PET-OMat-S (machine-learned potential) run on Rh2Cr [I4/mmm] finished: G_VRH = 130.6 GPa, Young's modulus (Voigt–Reuss–Hill average) = 328.6 GPa, C11 = 445.0 GPa, C12 = 75.26 GPa, C13 = 154.6 GPa, C33 = 380.0 GPa